Task: estimate the optB88-vdW//rev-vdW-DF2 result for N2H4* → NH2NH* + H* on EtCp-precovered Ir(111) (1.9 EtCp/nm²) (1.61 nm² surface supercell) (remark: not checked against measurements).
Answer: Δ_rE for separately adsorbed species 0.00 eV

Q: What does RPBE//r2SCAN+rVV10 give for the ligand transfer F* + Zn(CH3)2 → CH3* + ZnF(CH3), which hands CH3 to a top Ga atom (originally bonded to 3 F and 2 O) on fluorine-passivated β-Ga2O3(010) with 11.6 fluorine atoms per nm² (surface unit cell of 1.37 nm²) (remark: not checked against measurements; the product has a lower form; the surface is metastable, as it has a lower form)?
A: The reaction energy ΔE = E(separated products) − E(separated reactants) is 0.46 eV and the desorption energy of the volatile product is 0.70 eV.

Task: estimate the HSE06-D3(BJ)//r2SCAN+rVV10 result for the reaction S (adatom) + Si (top layer) → S (top layer) + Si (adatom) (an adatom's exchange into the top layer) on clean Si0.5Ge0.5(001)-(2×1), coherently strained to the Si lattice constant (−2.0%) (surface cell area 2.36 nm²) (remark: not checked against measurements; one random arrangement of the alloy).
Answer: energy change of the reaction 0.55 eV

Task: estimate the rev-vdW-DF2//r2SCAN+rVV10 result for the reaction H2S → SH* + H* (dissociative adsorption) on bare GaN(10-10) (0.99 nm² cell) (remark: not checked against measurements).
Answer: reaction energy from separated reactants to product -2.62 eV

Task: estimate the rev-vdW-DF2 result for the reaction CO2* → CO* + O* on Ru(10-15) precovered with 8.9 CO per nm² (1.35 nm² cell) (remark: not checked against measurements; the layer rearranges into a higher form than its reference, and a lower one may exist; the search may have missed a lower arrangement of the layer).
Answer: Δ_rE for separately adsorbed species -0.44 eV

Task: estimate the r2SCAN+rVV10//rev-vdW-DF2 result for the AlH(CH3)Cl* → AlH(CH3)* + Cl* step on the (101) face of Al/Cu-terminated θ-CuAl2 (remark: this method puts whole depositions too far uphill).
Answer: Δ_rE for separately adsorbed species -0.08 eV

Q: What does rev-vdW-DF2 give for the surface reaction Ni(CO)4_ads → Ni(CO)3_ads + CO_ads on NiAl(100), Al termination (remark: this method puts whole depositions too far uphill)?
A: The Δ_rE for separately adsorbed species is -1.05 eV.

Task: estimate the r2SCAN+rVV10 result for the etch step *Zn + *SH + HCl(g) → *Zn-Cl + H2S(g) (HCl turning SH into H2S; once the site has reacted with 1 HCl) on zinc blende ZnS(110), unpassivated (surface unit cell of 1.22 nm²) (remark: not checked against measurements; the product is barely a minimum).
Answer: reaction energy with products still adsorbed, relative to the separated reactants 0.15 eV

Task: estimate the r2SCAN+rVV10//rev-vdW-DF2 result for the reaction H2* → 2 H* on Mo(321) precovered with 3.0 (CH3)3CN per nm² (1.67 nm² cell) (remark: not checked against measurements; the layer rearranges into a higher form than its reference, and a lower one may exist; an adsorbed state may be short-lived; it may split as it lands; the layer has a lower arrangement that the search missed; the search may have missed a lower arrangement of the layer).
Answer: Δ_rE for separately adsorbed species -1.69 eV

Q: What does RPBE//rev-vdW-DF2 give for the reaction Al(C2H5)3* + ZrCpCl3* → Al(C2H5)3Cl* + ZrCpCl2* on Al-terminated D023-ZrAl3(110) (remark: this method puts whole depositions too far uphill)?
A: The Δ_rE for separately adsorbed species is -0.58 eV.

Task: estimate the HSE06-D3(BJ)//r2SCAN+rVV10 result for the ligand transfer F* + AlCl(CH3)2 → CH3* + AlFCl(CH3), which hands CH3 to a top Zr atom (originally bonded to 5 F and 3 O; already with 2 CH3 in place of as many F) on fluorinated (-111) facet of m-ZrO2 carrying 18.0 F per square nanometre (surface unit cell of 1.33 nm²) (remark: not checked against measurements; a surface atom is also pulled from its site; the starting surface has a lower form; the surface is metastable, as it has a lower form).
Answer: reaction energy ΔE = E(separated products) − E(separated reactants) 1.17 eV, reaction energy with products still adsorbed, relative to the separated reactants -1.10 eV and desorption energy of the volatile product 2.27 eV

Task: estimate the rev-vdW-DF2//r2SCAN+rVV10 result for the etch step *TiBr2 + *Br → TiBr3(g) (the Ti is an adatom, and takes Br from the terrace) on Ti(0001) bearing 3.4 terrace Br per nm² (surface unit cell of 1.19 nm²) (remark: not checked against measurements; its electronic state is in doubt; r2SCAN+rVV10's magnetism here may be an artefact; the open-shell product is less sure).
Answer: ΔE_r for forming the separated products 5.36 eV and desorption energy of the volatile product 5.28 eV

Task: estimate the optB88-vdW//rev-vdW-DF2 result for the surface reaction AlCl* ⟶ Al* + Cl* on the Al/Ru-terminated RuAl(110) slab (remark: this method puts whole depositions too far uphill).
Answer: Δ_rE for separately adsorbed species 0.38 eV

Task: estimate the r2SCAN+rVV10 result for the ligand transfer F* + Hacac → acac* + HF, which hands acac to the added Ga atom (originally bonded to 6 F) on GaF3(01-12) surface with one added formula unit of GaF3 (surface unit cell of 2.01 nm²) (remark: not checked against measurements; the product has a lower form).
Answer: reaction energy ΔE = E(separated products) − E(separated reactants) -0.58 eV and desorption energy of the volatile product 0.35 eV

Task: estimate the r2SCAN+rVV10//rev-vdW-DF2 result for TiCl4* + SiCl3* → TiCl3* + SiCl4* on Si/Ti-terminated C54-phase TiSi2(131), indexed in the a < b < c setting (remark: this method puts whole depositions too far uphill).
Answer: Δ_rE for separately adsorbed species 1.36 eV

Task: estimate the PBE0-D3(BJ) on r2SCAN+rVV10 geometries result for the reaction Si-O + H2 → Si-H + H-O of one molecule with one Si-O bond in SiOₓ (amorphous, x = 1.5, cell formula Si44O66) (average of 3 typical bonds) (remark: the same calculation in r2SCAN+rVV10 missed its lab check on reaction energies; the glass is a bond-switching model; at some sites the attacked bond doesn't fully break).
Answer: reaction energy relative to the gas-phase molecule and the pristine glass (negative = exothermic) 1.58 eV

Task: estimate the RPBE//rev-vdW-DF2 result for the reaction ZnF2* → ZnF* + F* on Pt(111) (remark: this method puts whole depositions too far uphill).
Answer: Δ_rE for separately adsorbed species 0.13 eV

Q: What does HSE06-D3(BJ)//r2SCAN+rVV10 give for the reaction La-O-H* + Zr(NMe2)4 → La-O-Zr(NMe2)3* + HNMe2 (next cycle's ligand exchange; following O-H* + LaCp3 → O-La(C5H5)2* + CpH and then O-La(C5H5)2* + H2O → O-La(C5H5)(OH)* + CpH and then O-La(C5H5)(OH)* + H2O → O-La(OH)2* + CpH; the grafted La is bonded to two O and two OH of the surface) on α-cristobalite SiO2(101) surface with 4.9 single silanol groups/nm² (1.63 nm² surface cell) (remark: not checked against measurements; the starting surface has a lower form)?
A: The reaction energy after byproduct desorption, relative to the separated reactants is -1.92 eV, the relative energy of the adsorbed product state before desorption (separated reactants = 0) is -2.92 eV and the E_des of the gas-phase product is 1.00 eV.

Q: What does rev-vdW-DF2//r2SCAN+rVV10 give for the etch step (*Ge)GeCl3 + *Ge-Cl → *Ge + *Ge + GeCl4(g) (GeCl4 leaving, with a neighbour's Cl; once the site has reacted with 2 Cl2) on Si0.5Ge0.5(100)-(2×1), with one Cl on each dimer atom (at a site where one Ge atom starts bonded to Cl at 2.17, Cl at 2.17, Cl at 2.18, Ge at 2.57 Å, 1.22 nm² cell) (remark: not checked against measurements; includes the strain of a crowded layer; one random arrangement of the alloy)?
A: The reaction energy excluding product desorption is -0.64 eV.

Q: What does optB88-vdW//rev-vdW-DF2 give for the reaction TaCpN* + H* → TaN* + CpH* on N-terminated ε-TaN(10-11) (remark: this method puts whole depositions too far uphill)?
A: The Δ_rE for separately adsorbed species is 1.31 eV.

Task: estimate the HSE06-D3(BJ)//r2SCAN+rVV10 result for the etch step *Al + *OH + HF(g) → *Al-F + H2O(g) (HF turning OH into H2O) on hydroxylated α-Al2O3(1-102), with 4.1 terminal OH and 4.1 bridging OH per nm² (1.22 nm² cell) (remark: not checked against measurements).
Answer: reaction energy ΔE_r (free reactants → free products) -0.22 eV, E(separated products) − E(separated reactants) at the best site found -0.52 eV and relative energy of the adsorbed product state (separated reactants = 0) -1.96 eV

Q: What does rev-vdW-DF2 give for the surface step MoF5* + SiH3* → MoF4* + SiH3F* on the silicon-terminated (110) face of Mo5Si3 (remark: this method puts whole depositions too far uphill)?
A: The Δ_rE for separately adsorbed species is -0.04 eV.

Task: estimate the optB88-vdW//rev-vdW-DF2 result for SiCl4(ads) → SiCl3(ads) + Cl(ads) on Mo3Si(110) (Si termination, N precoverage 11.8 nm⁻²) (1.35 nm² surface supercell) (remark: not checked against measurements; the surface itself rearranges; the layer rearranges into a lower form than its reference; the layer rearranges into a higher form than its reference, and a lower one may exist; the layer has a lower arrangement that the search missed; may include a further rebuilding of the surface).
Answer: Δ_rE for separately adsorbed species -1.81 eV

Task: estimate the r2SCAN+rVV10//rev-vdW-DF2 result for CH3N(ads) → CH3(ads) + N(ads) on tetragonal MoSi2(110) (Mo/Si termination) (remark: not checked against measurements).
Answer: Δ_rE for separately adsorbed species -0.11 eV

Q: What does r2SCAN+rVV10//rev-vdW-DF2 give for the reaction CH3CH2CH* → CH3CH2C* + H* on Al-terminated Ni2Al3(10-11) (remark: not checked against measurements)?
A: The Δ_rE for separately adsorbed species is -0.58 eV.

Q: What does rev-vdW-DF2//r2SCAN+rVV10 give for the reaction O-H* + O-Ta(NMe2)4* → (O)2Ta(NMe2)3* + HNMe2 (later ligand exchange; following O-H* + Ta(NMe2)5 → O-Ta(NMe2)4* + HNMe2; the grafted Ta is bonded to two O and one OH of the surface) on hydroxylated monoclinic HfO2(001) surface bearing 7.6 bridging OH per nm² (1.06 nm² surface cell) (remark: not checked against measurements)?
A: The E_rxn to the separated products, at the best site found is -0.70 eV and the surface reaction energy before desorption of the gaseous product is -0.87 eV.

Q: What does RPBE//rev-vdW-DF2 give for the reaction RhO2* → RhO* + O* on Rh(100) (remark: this method puts whole depositions too far uphill)?
A: The Δ_rE for separately adsorbed species is 0.12 eV.

Q: What does optB88-vdW//rev-vdW-DF2 give for the dissociation of adsorbed Rh(C2H4)2 into adsorbed Rh(C2H4) and C2H4 on mixed Al/Rh-terminated RhAl(110) precovered with 11.9 aluminum atoms per nm² (1.01 nm² surface supercell) (remark: this method puts whole depositions too far uphill)?
A: The Δ_rE for separately adsorbed species is -0.75 eV.

Q: What does r2SCAN+rVV10 give for the reaction Si-O + NH3 → Si-NH2 + H-O of one molecule with one Si-O bond in non-crystalline Y2Si2O7 (average of 3 typical bonds) (remark: this method missed its lab check on reaction energies; a learned potential made the glass; the search is unsure in glasses with a metal; at some sites it includes a lasting rearrangement of the glass)?
A: The reaction energy relative to the gas-phase molecule and the pristine glass (negative = exothermic) is 1.29 eV.

Task: estimate the r2SCAN on r2SCAN+rVV10 geometries result for the reaction Sn-O + HF → Sn-F + H-O of one molecule with one Sn-O bond in amorphous ZnSnO3 (at one 2.04 Å bond picked as typical, with the attacked Sn bonded to 6 O, and the leaving O to 2 Sn and 1 Zn at angles of 127° and 128° to the bond) (remark: the same calculation in r2SCAN+rVV10 missed its lab check on reaction energies; a learned potential made the glass; other bonds change too; the search is unsure in glasses with a metal; the molecule falls apart with no barrier; the attacked bond doesn't fully break; includes a lasting rearrangement of the glass).
Answer: reaction energy relative to the gas-phase molecule and the pristine glass (negative = exothermic) 0.08 eV

Task: estimate the r2SCAN on r2SCAN+rVV10 geometries result for the reaction Si-O + H2S → Si-SH + H-O of one molecule with one Si-O bond in porous organosilicate glass (SiCOH) with two methyl groups to three Si (modelled as Si27C18O45H54) (at one 1.63 Å bond picked as typical, with the attacked Si bonded to 3 O and 1 C, and the leaving O to 2 Si at an angle of 143° to the bond) (remark: the same calculation in r2SCAN+rVV10 missed its lab check on reaction energies; the glass is a bond-switching model).
Answer: reaction energy relative to the gas-phase molecule and the pristine glass (negative = exothermic) 0.96 eV

Task: estimate the optB88-vdW//rev-vdW-DF2 result for the reaction TiCp2* → Ti(Cp)* + (Cp)* on N/Ti-terminated TiN(100) (remark: this method puts whole depositions too far uphill).
Answer: Δ_rE for separately adsorbed species 0.28 eV